Computed values

Task: estimate the RPBE//rev-vdW-DF2 result for the reaction SiHCl₃* → SiCl₃* + H* on Ni-terminated δ-Ni₂Si(100) (b < a < c) with 22.9 Ni per nm² preadsorbed (supercell area of 1.05 nm²) (remark: the saddle is mainly another motion than the bond's breaking).
Answer: saddle-point energy with respect to the gaseous reactant 0.06 eV

Task: estimate the rev-vdW-DF2 result for the elementary step *Si₃H₈ → *SiH₃SiHSiH₃ + *H on Si-terminated C54-TiSi₂(111) in the presence of 10.3 preadsorbed CH₃ per nm² (supercell area of 1.36 nm²) (remark: the layer has a lower arrangement that the search missed; the surface itself rearranges; the layer rearranges into a lower form than its reference; may include a further rebuilding of the surface; the barrier may be too low, as DFT didn't follow the whole path).
Answer: Si–H distance in the transition state, breaking bond 2.38 Å, magnitude of the imaginary frequency at the transition state in the rigid-slab approximation 523 cm^-1, net charge on the adsorbate at the saddle point (Bader partitioning) -0.77 e and zero-point energy contribution to the forward activation barrier -0.07 eV

Q: What does harmonic transition-state theory on optB88-vdW//rev-vdW-DF2 give for Ta(CH₃)₃Cl₂* + Al* → Ta(CH₃)₃Cl* + AlCl* at the Al-terminated (110) facet of Al₃Ta with 17.2 Al per nm² already preadsorbed (supercell area of 1.4 nm²) (remark: the same calculation in rev-vdW-DF2 missed its lab check on clean surfaces' barriers; a lower path, on which other bonds change too, may exist; may be too fast, as any rise to the separated fragments isn't counted)?
A: The log10 of the forward rate coefficient in s⁻¹ per surface site at 200 °C, for unit coverages of the reactants is 5.0, the log10 of the forward rate coefficient in s⁻¹ per surface site at 300 °C, for unit coverages of the reactants is 6.1 and the log10 of the forward rate coefficient in s⁻¹ per surface site at 400 °C, for unit coverages of the reactants is 6.9.

Q: What does PBEsol on HSE06 geometries give for Nb replacing Al in alpha-Al₂O₃ (charge 0, spin 1, about C3 symmetry, nucleus: Nb with 6 O at 2.04 to 2.13 Å, part of the defect and with the most spin)?
A: The local spin population from Voronoi analysis is 1.441 electrons.

Q: What does LAK on r2SCAN geometries give for an In atom (bonded to 5 O at 2.07 to 2.22 Å) in amorphous InZnO_x (In/Zn = 5/1) (pristine, quenched model 4) (remark: such values missed their lab check, which had only other elements; a learned potential made the glass; the sign means little, as η is near 1)?
A: The C_Q (e²qQ/h) of ¹¹⁵In is 202 MHz.

Task: estimate the LAK on r2SCAN geometries result for an O atom (bonded to 2 Ga and 1 Zn at 1.84 to 2.01 Å) in amorphous In-Ga-Zn oxide (In:Ga:Zn = 1:3:6) (defect-free, quenched sample 8) (remark: such values missed their lab check; a learned potential made the glass).
Answer: ¹⁷O quadrupole coupling C_Q (eQV_zz/h) 4.85 MHz

Task: estimate the harmonic transition-state theory on r2SCAN+rVV10//rev-vdW-DF2 result for the dissociation of adsorbed IrF₆ into adsorbed IrF₅ and F on CH₃CH(CH₂)CH₃-precovered Al/Ir-terminated IrAl(110) (2.9 CH₃CH(CH₂)CH₃/nm²) (supercell area of 1.02 nm²) (remark: the same calculation in rev-vdW-DF2 missed its lab check on clean surfaces' barriers; any barrier to entering the layer is left out; may be too fast, as any rise to the separated fragments isn't counted).
Answer: log10 of the probability of reaction per impinging gas molecule at 300 °C, provided the layer does not block it 0.0

Q: What does r2SCAN on r2SCAN+rVV10 geometries give for a surface O atom (bonded to 3 In, and to C of the adsorbate; 0.1 Å above the adsorbate-free surface's top heavy atom) beside intact adsorbed acetylacetone (enol) on bare bixbyite In2O3(111) (coverage 0.56 per nm²) (remark: at best metastable, as a reacted form is lower)?
A: The initial-state Bader charge of O (no core hole) is -1.22 e and the Bader charge of O with the core hole (hole charge included) is -0.76 e.

Task: estimate the DFT-r2SCAN result for a defect pair of P replacing Ge and P replacing Si in zinc-blende Si₀.₅Ge₀.₅ (space group No. 216) (ordered alloy, charge state 0, C_3v symmetry).
Answer: mean distance from P to 3 Si neighbours for the defect's P nearest to Si, 64-site cell, one k-point 2.261 Å, mean distance from P to 3 Ge neighbours for the defect's P nearest to Ge, 64-site cell, one k-point 2.354 Å and total magnetic moment (spin contribution) 0 μB

Task: estimate the transition-state theory on r2SCAN+rVV10 with PBEsol's prefactor result for a single Ti adatom on Pt(111) under 3% of biaxial tension (remark: not checked against measurements; the slab's magnetism may be an artefact; the prefactor is assumed, and may be tenfold off).
Answer: exchange rate per path with a surface atom at 25 °C 1.4 s⁻¹, exchange rate per path with a surface atom at 100 °C 470 s⁻¹, exchange rate per path with a surface atom at 250 °C 340000 s⁻¹ and exchange rate per path with a surface atom at 400 °C 1.3e+07 s⁻¹

Task: estimate the HSE06 on r2SCAN geometries result for an In atom (with a share of the trapped electrons; neighbours O at 2.07, 2.10 and 2.19 Å; nearest metal In at 2.66 Å; 1.47 Å from the defect) at an O vacancy (charge 0; the missing O was bonded to 3 In; nearest metals In at 1.5 Å, In at 2.3 Å, In at 2.8 Å, In at 3.8 Å and In at 3.9 Å) in a-In–Ga–Zn–O with cation ratio In:Ga:Zn = 4:1:1 (remark: such values missed their lab check, which had only other elements; a learned potential made the glass; includes a lasting rearrangement of the glass).
Answer: C_Q (e²qQ/h) of ¹¹⁵In -479 MHz and asymmetry parameter of the nuclear quadrupole interaction 0.29

Task: estimate the DD-PBE0 on HSE06 geometries result for Sb replacing Ga in cubic GaP (charge -1, spin 1/2, about C3v symmetry, nucleus: P with 4 Ga at 2.34 to 2.36 Å, 5.51 Å from the atom with the most spin, mean of 3 alike).
Answer: local spin population from Voronoi analysis 0.010 electrons

Q: What does DFT-r2SCAN give for C at a vacancy of Al near Al on Zr's site in Zr₄Al₃ (space group No. 191) (in place of one Zr atom on the 2d site) (remark: another form may be the real one)?
A: The point-defect relaxation volume from a 189-site supercell calculation is -14.4 Å3 and the shortest defect–Al distance is 2.20 Å.

Q: What does HSE06-D3(BJ)//r2SCAN+rVV10 give for the reaction O-GaMe2* + OH → O-GaMe(OH)* + Me (ligand's substitution by a radical; following O-H* + GaMe3 → O-GaMe2* + CH4; the grafted Ga is bonded to one O and one OH of the surface) on hydroxylated β-Ga2O3(010), with 5.8 terminal OH and 5.8 bridging OH per nm² (1.37 nm² cell) (remark: not checked against measurements)?
A: The E_rxn (separated products vs. separated reactants) is -1.44 eV, the reaction energy from separated reactants to separated products, best site found is -2.06 eV, the reaction energy to the adsorbed product state, referenced to the separated reactants, before desorption is -1.58 eV and the desorption energy of the gaseous product is 0.14 eV.

Task: estimate the CCSD(T)//ωB97X-D3(BJ) result for the gas-phase dissociation Ta(NEt)Br3 → Ta(NEt)Br2 + Br (remark: not checked against measurements).
Answer: dissociation energy at 0 K 4.21 eV

Task: estimate the transition-state theory on PBEsol with r2SCAN+rVV10's prefactor result for a single Fe adatom at a B step (with a triangular microfacet) of Au(111) (remark: the same calculation in r2SCAN+rVV10 missed its lab check on barriers).
Answer: on-terrace surface-diffusion hopping rate per path at 25 °C 1.3e+11 s⁻¹

Q: What does DFT-r2SCAN give for an O atom (bonded to 2 In and 2 Ga; 3.58 Å from the defect) at an O vacancy (charge 0; the missing O was bonded to 3 In and 1 Ga; nearest metals Ga at 1.5 Å, In at 2.0 Å, In at 2.4 Å, In at 2.5 Å and Ga at 3.5 Å) in amorphous InGaO_x (In/Ga = 1/1) (remark: such values missed their lab check; a learned potential made the glass)?
A: The ¹⁷O quadrupole coupling C_Q (eQV_zz/h) is -1.84 MHz and the asymmetry parameter of the nuclear quadrupole interaction is 0.30.

Q: What does harmonic transition-state theory on RPBE//rev-vdW-DF2 give for Cp2MoH2(ads) → CpMoH2(ads) + Cp(ads) on Mo(110) with 4.6 H/nm² preadsorbed (supercell area of 1.75 nm²) (remark: an adsorbate's ring lies on the surface, and has nearly left its metal; may be too fast, as any rise to the separated fragments isn't counted)?
A: The log10(kf/s⁻¹) at 200 °C is 11.5, the log10(kf/s⁻¹) at 300 °C is 11.7 and the log10(kf/s⁻¹) at 400 °C is 11.9.

Q: What does LAK ΔSCF on r2SCAN geometries give for an O atom (of a hydroxyl; neighbours Zn at 2.00 Å (which has 4 O), In at 2.26 Å (5 O), In at 2.34 Å (6 O); H at 0.980 Å; 0.98 Å from the defect) at interstitial H (charge -1; as a hydroxyl; nearest metals In at 2.4 Å, Zn at 2.4 Å, In at 2.5 Å, Ga at 2.6 Å and In at 3.1 Å) in amorphous In-Ga-Zn oxide (In:Ga:Zn = 3:2:1) (remark: a learned potential made the glass; metals trap two of the electrons, and in HSE06 such forms are almost never as stable as charge +1; without the cell's charged background, about 0.2 eV higher per unit of positive charge)?
A: The oxygen 1s core-level binding energy minus its mean value in the film without defects is 1.23 eV.

Task: estimate the PBE0-D3(BJ)/SMD//B3LYP-D4 with 12 explicit outer waters result for the aqueous ligand exchange [Fe(H₂O)₆]³⁺ + C₈H₄O₄²⁻ → [Fe(C₈H₄O₄)(H₂O)₄]⁺ + 2 H₂O (ligand, in any protonation state: phthalate) (remark: the same calculation in ωB97M-V/SMD missed its lab check; the method's mean absolute error on like measurements is 3.3 log units).
Answer: log K for binding at 25 °C 8.4

Q: What does harmonic transition-state theory on RPBE//rev-vdW-DF2 give for the reaction Ru(CO)5* + O* → Ru(CO)4* + CO2* on Ru(0001) precovered with 10.1 O per nm² (1.59 nm² cell) (remark: an adsorbed state may be short-lived; the path may rise further; only an estimate, as no saddle converged; may be too fast, as any rise to the separated fragments isn't counted)?
A: The log10 of the forward rate coefficient in s⁻¹ per surface site at 200 °C, for unit coverages of the reactants is -8.3, the log10 of the forward rate coefficient in s⁻¹ per surface site at 300 °C, for unit coverages of the reactants is -4.5 and the log10 of the forward rate coefficient in s⁻¹ per surface site at 400 °C, for unit coverages of the reactants is -1.9.

Q: What does r2SCAN+rVV10 give for antipolar orthorhombic (Pbca) ZrO2 with La on 9.38% of the cation sites and V on 9.38% of the cation sites (stress-free, one quasi-random Zr26La3V3O64 cell)?
A: The ECN(La) is 6.9, the mean interatomic distance from La to its bonded neighbors is 2.393 Å, the ECN(Zr) is 6.6, the mean interatomic distance from Zr to its bonded neighbors is 2.147 Å, the ECN(V) is 4.2 and the mean interatomic distance from V to its bonded neighbors is 1.817 Å.

Q: What does r2SCAN molecular dynamics give for the recoil ejection of GeHCl2 from the surface of HCl/Ge(100) at a coverage of 6.3 HCl per nm² (starting from the clean p(2×2) buckled-dimer surface) (GeHCl₂ group with 1 Ge–Ge back-bond and its Ge at 1.80 Å below the outermost atom, launched as a whole with 3.146 eV along the outward normal, 1.28 nm² surface cell, T = 0 K, single trajectory)?
A: The normal component of the GeHCl₂ kinetic energy after 27.19 fs is 2.63 eV, the normal component of the GeHCl₂ kinetic energy after 55.79 fs is 1.86 eV, the normal component of the GeHCl₂ kinetic energy after 90.99 fs is 1.12 eV, the normal component of the GeHCl₂ kinetic energy after 139.39 fs is 0.48 eV and the normal component of the GeHCl₂ kinetic energy after 229.59 fs is 0.11 eV.

Q: What does optB88-vdW//rev-vdW-DF2 give for CH2C(C)CH adsorbed on Al-terminated RuAl(100) precovered with 1.9 tmm per nm² (1.07 nm² cell, tmm: trimethylenemethane) (remark: the same calculation in rev-vdW-DF2 missed its lab check on clean surfaces)?
A: The ΔΔE_ads vs. clean surface (positive = weaker binding) is -0.10 eV.